Calculated properties

| crystal | case | method | remark | quadrupole coupling C_Q of ¹¹⁵In [MHz] | field-gradient asymmetry η |
|---|---|---|---|---|---|
| amorphous InGaZnO4 | In atom (bonded to 5 O at 2.06 to 2.21 Å), defect-free, melt-quenched sample 4 | r2SCAN | such values missed their lab check, which had only other elements; a learned potential made the glass | -127 | 0.63 |